Simulation summary

Ba5 In6 Sr1 [Immm] by r²SCAN → closest In–In contact distance 3.45 Å, first-neighbor distance r(Sr–In) 3.46 Å, first-neighbor distance r(Ba–In) 3.57 Å
Ca10InNb5O24 [P1] by r²SCAN → first-neighbor distance r(Nb–O) 1.88 Å, first-neighbor distance r(In–O) 2.16 Å, first-neighbor distance r(Ca–O) 2.25 Å
P1 Pd6 Sr2 [C2/m] by r²SCAN → first-neighbor distance r(Pd–P) 2.37 Å, first-neighbor distance r(Sr–Pd) 2.97 Å
Hg1 Mo1 O6 Ti1 [P3] by r²SCAN → first-neighbor distance r(Mo–O) 1.82 Å, first-neighbor distance r(Ti–O) 1.85 Å, first-neighbor distance r(Hg–O) 2.31 Å
Fe1 Ni3 Pt2 [Fmmm] by r²SCAN → first-neighbor distance r(Fe–Ni) 2.35 Å, closest Ni–Ni contact distance 2.35 Å, closest Pt–Pt contact distance 2.62 Å
I8 Tl2 Zr1 [C2/m] by r2SCAN+rVV10 → closest I–I contact distance 2.85 Å, first-neighbor distance r(Zr–I) 2.86 Å, first-neighbor distance r(Tl–I) 3.07 Å
Li4 O8 Pd3 Pt1 [C2/m] by r²SCAN → first-neighbor distance r(Pd–O) 2.02 Å, first-neighbor distance r(Pt–O) 2.02 Å, first-neighbor distance r(Li–O) 2.07 Å
Sc1 Zn3 [P6₃/mmc] by r²SCAN → closest Zn–Zn contact distance 2.69 Å, first-neighbor distance r(Sc–Zn) 2.81 Å